1. TiCoMnSi2 (I-4m2): PBEsol calculated band gap 0.00 eV
2. MgMnMo2O8 (P2), +1% biaxial strain in the (010) plane: mBJ largest spin moment on one atom 4.457 μB
3. Al4AgCoRu3 (Fmm2), +3.6% biaxial strain in the (001) plane: OFR2 spin polarisation near the Fermi level -7.95 %, largest spin moment on one atom 1.893 μB
4. CdLi2SiS2Se2 (Cc): HSE06 calculated smallest direct gap 3.063 eV